First-principles data

Calculations on N on O's site in bixbyite In2O3 (space group Ia-3) (charge -1, no free-carrier scattering, 1e20 defects/cm³, 300 K, relaxation-time approximation) with r2SCAN + T-matrix and Boltzmann transport (remark: this method missed its lab check on dopants that give free carriers; the defect's scattering is probably a little low) yield a phonon frequency f_50 at 50% of the accumulated κph of 1.6 THz and a mean free path below which phonons carry 50% of the heat of 120 nm.

Calculations on the point defect Naᵢ in cubic indium monophosphide (space group #216) (defect charge +1, conc. 1E20 cm-3, temp. 300 K, relaxation-time approx., w/o free-carrier scattering) with r2SCAN + T-matrix and Boltzmann transport (remark: this method missed its lab check on dopants that give free carriers; the defect's scattering is probably a little low) yield a phonon frequency f_50 at 50% of the accumulated κph of 1.3 THz and a mean free path below which phonons carry 50% of the heat of 640 nm.

Calculations on the point defect Ti_Al in 2H-aluminium nitride (charge state -1, 2 unpaired electrons, free-carrier scattering neglected, defect concentration 1 × 10²⁰ cm⁻³, T = 300 K, RTA) with r2SCAN + T-matrix and Boltzmann transport (remark: this method missed its lab check on dopants that give free carriers; the defect's scattering is probably a little low; leaves out scattering by the defect's spin or reorientation) yield a phonon frequency f_50 at 50% of the accumulated κph of 3.3 THz and a mean free path below which phonons carry 50% of the heat of 430 nm.

With HSE06 (partly with r2SCAN force constants) + T-matrix and Boltzmann transport, we obtain for the point defect W_Si in diamond cubic elemental silicon (q = -1, 1 unpaired spin, defect density 1e20 cm⁻³, RTA at 300 K without phonon-carrier scattering) (remark: the same calculation in r2SCAN missed its lab check on dopants that give free carriers; leaves out scattering by the defect's spin or reorientation; from a small supercell, whose images affect the defect strongly; the force constants are rough) a phonon frequency f_50 at 50% of the accumulated κph of 2.7 THz and a mean free path below which phonons carry 50% of the heat of 100 nm.